Calculated properties

Within SevenNet-0 (machine-learned potential), monoclinic ordered Al1.5In0.5O3 (C2/m) is found to have a volume of 10.2 Å³/atom.

Within r²SCAN+rVV10, monoclinic WNbTe4 (Cm) is found to have a volume of 26.4 Å³/atom.

Within MACE-MPA-0 (machine-learned potential), trigonal CoFe5 (P-3m1) is found to have a volume of 11.8 Å³/atom.

Within PET-OMat-S (machine-learned potential), tetragonal CoSc2Mg (P4/mmm) is found to have a volume of 19.6 Å³/atom.

Within PET-OMat-S (machine-learned potential), orthorhombic CoW2Mo3Ta6 (Immm) is found to have a volume of 16.6 Å³/atom.

Within r2SCAN meta-GGA, triclinic Al4B2N2AsP3 (P1) is found to have a volume of 14.2 Å³/atom.

tetragonal Pt2La2Ca (P4/mbm) was studied in r2SCAN meta-GGA, where its volume equals 26.5 Å³/atom.

Within DFT (PBEsol), monoclinic ordered K0.75Na0.25CuS (C2/m) is found to have a volume of 20.3 Å³/atom.

triclinic ordered Zn0.4Cd0.6Se0.1S0.1Te0.8 (P1) was studied in Stillinger-Weber (force field), where its volume equals 30.0 Å³/atom.

Co2Cu3NiAl6 (Pm) was studied in SG4, where its volume equals 12.1 Å³/atom.

rhombohedral ZnNi2Co (R-3m) was studied in DFT (PBEsol), where its volume equals 10.9 Å³/atom.

Within DFT-LDA, trigonal Al3TiPt (P3m1) is found to have a volume of 16.7 Å³/atom.

Within DFT (PBEsol), SrRu2O6 (P63/mcm) is found to have a volume of 13.5 Å³/atom.

MgIn2 (C2/c) was studied in DFT (PBEsol), where its volume equals 23.5 Å³/atom.

Within r2SCAN meta-GGA, trigonal Cd6SrRa2As6 (P-31m) is found to have a volume of 28.0 Å³/atom.

BaSrPdAl (R3m) was studied in r2SCAN meta-GGA, where its volume equals 36.9 Å³/atom.